Simulation summary

[r²SCAN] Sc₃Si₂Se (#59): calculated VBM–CBM gap = 0.0 eV
[r2SCAN+U] TlAlTiSiO₆ (#88): density = 4.17 g/cm3, formation energy with respect to competing phases = 59 meV atom⁻¹
[PBEsol] (111) Ta₄NbRe₃ surface (#123): work function φ = 4.5 eV
[r2SCAN+U] Mg₂W₃O₈ (#160): density = 8.10 g/cm3